Calculated properties

LAK on r2SCAN geometries gives a Zn atom (bonded to 4 O; 3.60 Å from the defect) at an O vacancy holding two H (charge +2; as one H on metal and a hydroxyl; the missing O was bonded to 2 In and 2 Zn; nearest metals Zn at 2.2 Å, In at 2.2 Å, Zn at 2.3 Å, In at 2.6 Å and In at 2.9 Å) in amorphous oxide of In and Zn in the atomic ratio 2:1 (remark: such values missed their lab check; a learned potential made the glass; includes a lasting rearrangement of the glass) a ⁶⁷Zn quadrupole coupling C_Q (eQV_zz/h) of 7.6 MHz.
RPBE//r2SCAN+rVV10 predicts that the etch step (*Ge)(*GeH)Ge(OH)2 + H2O(g) → (*Ge)Ge(OH)3 + *GeH2 (H2O breaking the Ge-Ge chain bond; once the site has reacted with 1 H2O) on H/Ge(110) at a coverage of one H on every top-layer Ge atom (computational cell spanning 1.36 nm² in the surface plane) (remark: not checked against measurements) has an energy of adsorption before reaction (negative = favourable) of -0.18 eV and a reaction energy from separated reactants to product of 1.11 eV.
HSE06-D3(BJ)//r2SCAN+rVV10 gives the reaction NH2N(CH3)2(g) → NH2* + N(CH3)2* (dissociative adsorption; NH2 goes to the Ga rest atom and N(CH3)2 to the Ga adatom) at an adatom and the nearest rest atom (bare Ga and bare Ga) on 2×2 Ga adatom structure of clean GaN(0001) (cell cross-section 1.05 nm² parallel to the surface) (remark: not checked against measurements) a ΔE_ads before reaction (negative if bound) of -1.66 eV and a reaction energy relative to the separated reactants of -3.59 eV.
LAK with a full core hole on r2SCAN geometries gives an O atom (neighbours Zn at 1.94 Å (which has 4 O), Zn at 1.97 Å (3 O), Zn at 2.07 Å (4 O), Zn at 2.17 Å (5 O); 2.73 Å from the defect) at an O vacancy (charge +2; the missing O was bonded to 1 In and 3 Zn; nearest metals Zn at 2.0 Å, Zn at 2.2 Å, In at 2.4 Å, Zn at 2.7 Å and Zn at 3.3 Å) in amorphous In-Zn oxide (In:Zn = 1:2) (remark: such values missed their lab check; a learned potential made the glass; includes a lasting rearrangement of the glass) a ΔE_onset (O K-edge XAS, relative to the same atom without the defect) of -0.37 eV and a defect-induced shift of the same atom's O K-edge absorption centroid of 0.09 eV.
harmonic transition-state theory on r2SCAN+rVV10//rev-vdW-DF2 gives the reaction Ir(MeCp)(cod)* → Ir(cyclo[C(CH2)CHCHCHCH])(cod)* + H* on Ir(211) precovered with 7.7 O per nm² (1.82 nm² cell, cod: 1,5-cyclooctadiene) (remark: the same calculation in rev-vdW-DF2 missed its lab check on clean surfaces' barriers; may be too fast, as any rise to the separated fragments isn't counted) a base-10 logarithm of the reaction probability per incident gas molecule at 300 °C, if not blocked by the layer of 0.0.
r2SCAN+rVV10 on rev-vdW-DF2 geometries predicts that an ordered monolayer of the thiol C10H5F17S (R-SH → RS* + ½ H2, R = 1H,1H,2H,2H-perfluorodecyl) on bare NiAl(110) surface (remark: this kind of calculation missed its lab check) has a most favourable monolayer density in terms of energy per molecule (of 2.47, 2.89 and 3.46) of 3.46 molecules/nm².
GGA-PBEsol gives the band of the umbrella of CH3 bonded to N (one mode per cell) at the reacting site after the step NMe2* → MeN=CH2* + H* (earlier: NMe2 is adsorbed alone) on Mo(110) with no preadsorbed species (cell covering 1.1 square nanometres) (remark: not checked against measurements; the product may have lower forms) an infrared intensity I⊥ (per cell, field perpendicular to the surface plane) of 1.1 km/mol.
HSE06 ΔSCF gives an As atom (bonded to 1 H at 1.53 Å, 2 Ga at 2.49 to 2.50 Å and 1 In at 2.66 Å; bonded to the added H; 9.7 Å into the In0.5Ga0.5As from the other interface) at interstitial H (charge +1; 9.0 Å into the In0.5Ga0.5As from the interface) in a stack of overlayer of Al₂O₃ on (001)-oriented In₀.₅Ga₀.₅As terminated by arsenic atoms (remark: atoms' shifts narrowly missed their lab check; one small model of the interface; the alloy is an ordered stand-in) an As 3d core-level shift relative to the mean binding energy inside defect-free In₀.₅Ga₀.₅As of 0.89 eV.
ωB97M-V//r2SCAN+rVV10 gives the reaction Al(SCH3)* + F* + CH3SH(g) → Al(SCH3)2* + HF(g) at a top Al atom (originally bonded to 6 F) on α-AlF3(01-12) at its sixfold site (1.92 nm² cell) (remark: not checked against measurements) a ΔE_rxn for the ligand-uptake step of 0.69 eV.
r2SCAN+rVV10 gives the band of the O-H stretch of hydrogen-bonded OH bonded to two Zn (one mode per cell) at the reacting site after the step O-H* + WF6 → O-WF5* + HF on a-InGaZnO₄ with 6.9 surface OH sites per nm² (cell covering 1.2 square nanometres) (remark: one small patch, and a learned potential made the glass; the product may have lower forms) a d_avg of the bonds involved in the stretching mode of 0.967 Å, a Cartesian spring constant between the bonded atoms along the internuclear axis of 47.2 eV/Å² and a length of the H···F hydrogen bond of 1.93 Å.
DD-r2SCAN gives the O–vacancy complex (OC–VSi) in beta-CSi (lowest-energy configuration for each charge state) (remark: not checked against measurements) a P_min (q = +1, EF at VBM), lowest principal value of the elastic dipole tensor Pij (P > 0 for expansion) of -4.5 eV, an intermediate principal component of the defect elastic dipole in charge state +1, Fermi energy at the valence-band maximum, positive for a defect that expands the host of -2.0 eV and a largest eigenvalue of the defect force-dipole tensor at charge +1, with the Fermi level at the valence band edge (positive when the defect expands the lattice) of 7.3 eV.
r²SCAN predicts that an O atom (bonded to 2 In and 1 Ga; 2.88 Å from the defect) at an O vacancy holding one H (charge +1; as H on metal; the missing O was bonded to 3 In; nearest metals In at 2.0 Å, In at 2.1 Å, In at 2.3 Å, Zn at 2.8 Å and Ga at 3.3 Å) in In-Ga-Zn oxide (amorphous, 3:1:1 metal atomic ratio) (remark: such values missed their lab check; a learned potential made the glass; includes a lasting rearrangement of the glass) has an electric quadrupole coupling constant C_Q of the O-17 nucleus of 3.93 MHz and a η (EFG) of 0.29.
B3LYP-D4/C-PCM gives the third transition state in the aqueous oxidation of the Si-Si bond of SiH2(NH2)-SiH3 (a cluster model of silicon-rich nitride) by H2O2 (3 further explicit waters, etchant at 1 mol/L, multistep oxidation; at this point: 2 Si-O bonds form, Si-Si breaks and O-O breaks) a length of the Si–Si bond to the leaving group of 2.480 Å, a magnitude of the unstable-mode frequency of 521 cm-1, a d(Si–O) of the forming bond of 2.920 Å and an attack angle relative to the bond to the leaving group of 95 deg.
r2SCAN on r2SCAN+rVV10 geometries gives intact adsorbed Hf(OiPr)4 on hydroxylated monoclinic HfO₂(1̄11) surface (2.3 terminal OH/nm², 2.3 bridging OH/nm²) (coverage 0.57 × 10¹⁴ cm⁻²) a ΔVL on adsorption with respect to the adsorbate-free substrate of -0.50 eV.
RPBE//rev-vdW-DF2 gives the formation of CH₂OH* and H* from CH₃OH* on the Ru(101̄5) slab with Cp preadsorbed at a surface density of 1.8 nm⁻² (1.69 nm² of surface per periodic cell) (remark: the barrier may be too high, as the path starts above the reactants' lowest state; the clean surface's cell may differ in width) a change in apparent activation energy relative to the clean surface, both measured from the gas phase of 0.38 eV.
HSE predicts that the Hf–Nb complex (HfZr–NbZr) in monoclinic O₂Zr (charge -1, spin 1, about C1 symmetry, nucleus: Nb with 7 O at 2.11 to 2.28 Å, part of the defect and with the most spin) (remark: transition-metal guests' couplings missed their lab check; much of the isotropic part may be the PAW potential's error; the PAW potential put a test molecule's isotropic part far off; the orbital term is left out, and may be large) has a ⁹³Nb isotropic hyperfine coupling constant of -252 MHz.
PW6B95-D3(BJ)//ωB97X-D3(BJ) predicts that the post-reaction complex for the gas-phase ligand metathesis TaH₂F₃ + AlH₃ → TaH₃F₂ + AlH₂F (S = 0) (remark: not checked against measurements) has a ΔH(298 K) relative to separated reactants of -154.0 kJ mol⁻¹.
r2SCAN with half a core hole predicts that an O atom (neighbours Ga at 1.83 Å (which has 4 O), Ga at 1.84 Å (5 O), Zn at 2.03 Å (5 O)) in amorphous oxide of Ga and Zn in the atomic ratio 5:1 (quench 4, defect-free, rearranged to lower energy, 1 eV broadening, energies calibrated to expt. ZnO peak) (remark: not checked against measurements; a learned potential made the glass) has an O K-edge XANES peak height (absolute cross section, peak 1 of 3) of 1.03 Mb, an O K-edge absorption cross section at the 2nd of 3 peaks of 1.10 Mb and an O K-edge XANES peak cross-section (peak 3 of 3) of 1.16 Mb.
rev-vdW-DF2//r2SCAN+rVV10 predicts that the etch step *TiBr + *Br → TiBr2(g) (the Ti is an adatom, and takes Br from the terrace) on Ti(0001) with 0.8×10¹⁴ cm⁻² Br adsorbed on the terrace (simulation cell with a 1.19 nm² cross-section parallel to the surface) (remark: not checked against measurements; its electronic state is in doubt; r2SCAN+rVV10's magnetism here may be an artefact) has an energy of reaction forming the adsorbed product, lowest-energy structure found of -0.02 eV.
r2SCAN with semicore states gives an O atom (bonded to 4 Zn at 1.96 to 2.08 Å) in amorphous oxide of In and Zn in the atomic ratio 1:5 (defect-free, melt-quenched sample 3) (remark: such values missed their lab check; a learned potential made the glass) an electric quadrupole coupling constant C_Q of the O-17 nucleus of -3.22 MHz.
HSE gives O interstitial near the amorphous HfO₂/amorphous In₂O₃ interface (in In₂O₃ (amorphous), d = 1.0 Å from interface 1, bonded neighbours 1 Hf + 2 In and 2 Hf + 2 In in charge states +2 and -2, respectively) (remark: one site in one model; a metastable level; the glass itself may hold the carrier; the defect moves or rebonds away from this site; not converged with the cell's size; this method missed its lab check) an Et − Ev (+1/0), a-HfO₂ of 0.98 eV and a (+1/0) charge transition level below the CBM of amorphous HfO₂ of 4.58 eV.
detailed balance with unit sticking on rev-vdW-DF2 gives CH₃CH(CH₃)NCHCH₃ adsorbed on the Co/Si-terminated CoSi₂(110) surface (remark: this method missed its lab check on binding energies) a log10 k_des(200 °C) in s⁻¹ of 1.5, a log10 k_des(300 °C) in s⁻¹ of 4.4 and a log10 k_des(400 °C) in s⁻¹ of 6.5.
PBEsol (partly with r2SCAN force constants) + T-matrix and Boltzmann transport gives C at the In position (CIn) in cubic InP (space group F4̄3m) (defect charge -1, C in a relaxed off-site position, scattering by free carriers excluded, 1e20 defects per cm³) (remark: the same calculation in r2SCAN missed its lab check on dopants that give free carriers; the defect's scattering is probably a little low; rough, as its electronic state depends on the k-points; the force constants are rough) a reduction in lattice thermal conductivity at 300 K of 69 % and a 1/κ_defective − 1/κ_pristine at 300 K of 43 m K/kW.
DFT-LDA gives RbNbO₃ with the perovskite structure (stress-free, space group Amm2, pseudocubic axes a ≤ b ≤ c) (remark: not checked against measurements; the perovskite cell is probably only metastable; the structure is a saddle, not a minimum) a ⟨B–X–B⟩ angle (B = octahedral cation, X = bridging anion) of 172.4 deg and a max. cell-angle deviation from 90° of 0.1 deg.
r2SCAN with semicore states gives an O atom (bonded to 2 In, 1 Ga and 1 Zn at 1.87 to 2.21 Å) in In-Ga-Zn oxide (amorphous, 3:2:1 metal atomic ratio) (defect-free, melt-quenched sample 3) (remark: such values missed their lab check; a learned potential made the glass; the sign means little, as η is near 1) an electric quadrupole coupling constant C_Q of the O-17 nucleus of -2.84 MHz.
HSE06 on r2SCAN geometries predicts that a Zn atom (bonded to 5 O; 3.57 Å from the defect) at interstitial H (charge -1; as H on metal; nearest metals Zn at 1.6 Å, Ga at 1.9 Å, Ga at 2.7 Å, Zn at 2.7 Å and Zn at 3.6 Å) in In-Ga-Zn oxide (amorphous, 1:3:2 metal atomic ratio) (remark: such values missed their lab check; a learned potential made the glass; usually not the lowest form at this charge) has a ⁶⁷Zn quadrupole coupling C_Q (eQV_zz/h) of -11.1 MHz.
PBEsol on r2SCAN geometries gives an extra Mo atom in amorphous Ta50Si20N30 (relaxed from the largest voids, mean over sites) (remark: not checked against measurements; a learned potential made the glass; the glass settled further at some sites; an estimate, as the glass settled further at some sites) an E_sol (ref. bulk Mo) of 0.21 eV.
ωB97M-V/SMD//B3LYP-D4 with no outer waters predicts that the aqueous conversion of [Sb(C6H4O7)(H2O)2]⁻ (roughly square pyramidal, singlet, ligand bound by 1 alcohol O and 2 carboxyl O) to [Sb(C6H5O7)(OH)(H2O)]⁻ (square pyramidal, singlet, ligand bound by 1 alcohol O and 2 carboxyl O, protonated at carboxyl O) (balanced by liquid water; ligand, in any protonation state: citrate) (remark: not checked against measurements) has a standard-state Gibbs free energy change (25 °C) of -2.8 kJ mol⁻¹.
r2SCAN on r2SCAN+rVV10 geometries predicts that a C atom (bonded to 3 H and N; C-N 1.46 Å; one of 4 alike) of intact adsorbed Sn(NMe2)4 on bare (110)-oriented tungsten surface (coverage 0.88 × 10¹⁴ cm⁻²) (remark: at best metastable, as a reacted form is lower) has a ground-state QTAIM charge of C of 0.32 e, a Bader charge on core-ionised C, counting the hole's positive charge of -0.80 e, a gain in QTAIM electron population of the adsorbate due to the core hole (exaggerates the charge transfer) of 0.54 and a full span of initial-state C 1s XPS shifts within the set of like atoms (highest − lowest) of 0.23 eV.
BEEF-vdW on rev-vdW-DF2 geometries gives an ordered monolayer of the thiol C18H38S (R-SH → RS* + ½ H2, R = octadecyl) on bare TiC(100) surface (remark: not checked against measurements; a small difference, which magnifies errors) a reaction energy ΔEr per molecule inserted into the monolayer (from 3.57 to 4.29 molecules/nm², negative if downhill) of 0.7 eV and a reaction energy ΔEr per molecule inserted into the monolayer (from 4.29 to 5.36 molecules/nm², negative if downhill) of -1.4 eV.
LAK on r2SCAN geometries gives an In atom (bonded to 5 O at 2.09 to 2.18 Å) in amorphous oxide of In and Ga in the atomic ratio 1:2 (defect-free, melt-quenched sample 5) (remark: such values missed their lab check, which had only other elements; a learned potential made the glass) a ¹¹⁵In C_Q of 175 MHz.
G0W0@ωB97X-D3(BJ)//ωB97X-D3(BJ) gives gaseous CH2FCHF2 (name: 1,1,2-trifluoroethane) a negative of the energy of occupied level 7 relative to vacuum, counted from the highest, degenerate levels grouped of 17.8 eV, a negative of the energy of occupied level 8 relative to vacuum, counted from the highest, degenerate levels grouped of 18.9 eV, a negative of the energy of occupied level 9 relative to vacuum, counted from the highest, degenerate levels grouped of 19.4 eV and a negative of the energy of occupied level 10 relative to vacuum, counted from the highest, degenerate levels grouped of 19.8 eV.